Simulation summary

Within r²SCAN+rVV10, the reaction Si-N + HCl → Si-Cl + H-N of one molecule with one Si-N bond in hydrogenated amorphous silicon carbonitride (a-SiCN:H, 39 at.% H, Si$_{36}$N$_{22}$C$_{28}$H$_{54}$ cell) (mean over 3 typical bonds) (remark: this method missed its lab check on reaction energies; the glass is a bond-switching model; many such bonds gave no path) is found to have a product-state energy with the free molecule plus empty glass as the zero of energy (negative = more stable) of -0.59 eV. the gas-phase ion-pair formation e⁻ + SiH2(py) → SiH2⁻ + pyridine⁺ + e⁻ (py: pyridine) was studied in CCSD(T)//ωB97X-D3(BJ) (remark: not checked against measurements), where its thermochemical threshold at 0 K equals 9.40 eV. the gas-phase reaction SeH(nPr) → SeH + nPr was studied in a collision-limit estimate on r²SCAN-D4//PBE0-D3(BJ) (remark: not checked against measurements), where its common logarithm of an upper bound on the high-pressure-limit rate constant in s⁻¹ at 200 °C equals -8.9, its common logarithm of an upper bound on the high-pressure-limit rate constant in s⁻¹ at 300 °C equals -4.2 and its common logarithm of an upper bound on the high-pressure-limit rate constant in s⁻¹ at 400 °C equals -0.9. Pd on Mg's site in MgO in Fm-3m was studied in DFT-HSE06, where its d$_{NN}$(Pd–O) at q = +2 equals 2.01 Å, its distance of the Pd atom from the lattice site, charge +2 equals 0.00 Å, its d$_{NN}$(Pd–O) at q = +1 equals 2.05 Å, its distance of the Pd atom from the lattice site, charge +1 equals 0.00 Å, its d$_{NN}$(Pd–O) at q = 0 equals 2.19 Å and its distance of the Pd atom from the lattice site, charge 0 equals 0.00 Å.